{"formula": "substitutional N on the O site plus added F near the a-SiO₂/a-InGaZnO₄ heterointerface (interface model 2)", "case": "6.4 Å deep in a-InGaZnO₄, measured from interface 1", "xc": "TASK", "remark": "one site in one model; the glass itself may hold the carrier; includes a wider rearrangement of the stack; an unsure charge correction; its depth differs with its charge; the same calculation in HSE06 missed its lab check", "(+3/-2) charge transition level above the VBM of amorphous InGaZnO₄ [eV]": 0.68}